Computed values

According to HSE06+D3(BJ)//r2SCAN+rVV10, Ti_6 cluster on 1L-MoTe₂ (most stable configuration found, no reaction with the surface) (remark: the same calculation in r2SCAN+rVV10 missed its lab check; rests on an intact structure that is metastable against reacting with the surface; the program warned about an electronic state) has a dissociation energy into adsorbed 4-atom and 2-atom clusters of 2.28 eV. At the HSE06+D3(BJ)//r2SCAN+rVV10 level, a 6-atom Fe cluster on the bare GaN(101̄0) surface (most stable configuration found, no reaction with the surface) (remark: the same calculation in r2SCAN+rVV10 missed its lab check; a larger cell may hold a lower, longer shape; rests on an intact structure that is metastable against reacting with the surface; the flat form isn't level) shows a dissociation energy into adsorbed 4-atom and 2-atom clusters of 1.35 eV.